Task: estimate the r2SCAN+U result for CrBeB₃O₇ [No. 160].
Answer: computed smallest valence-to-conduction band separation at the same k-point 3.11 eV

Task: estimate the Boltzmann equation in r2SCAN+rVV10 result for Cd₇MgTe₁₆ [No. 81].
Answer: κ_L,max/κ_L,min at 300 K (r2SCAN, BTE) 1.71, lowest principal lattice thermal conductivity at 300 K from the phonon Boltzmann equation with r2SCAN force constants 0.75 W/m-K, average frequency-normalised phonon linewidth at 300 K (Boltzmann transport, r2SCAN) 1.77 % and directionally averaged lattice thermal conductivity κ_L at 300 K from the r2SCAN phonon BTE 1.11 W/m-K